Simulation summary

* NiCu$_2$Zn [P4/mmm], ε_[110] = +0.8%, uniaxial: DFT-LDA N(E) within ~0.2 eV of E$_F$ 0.261 states/eV per atom, mean carrier speed at the Fermi energy 6.719 10⁵ m/s, E$_{strain}$ 0.455 meV/atom, axial stress under uniaxial loading (tensile positive) 1.641 GPa
* Sr$_2$CuO$_2$I$_2$, 2D form, -1% in-plane biaxial strain: GGA-PBE average nearest-neighbor distance ⟨d$_{NN}$⟩ 2.571 Å, vertical distance between the top and bottom atoms 6.955 Å, minimum first-shell distance around I 3.360 Å, largest I–ligand distance in the first coordination shell 3.478 Å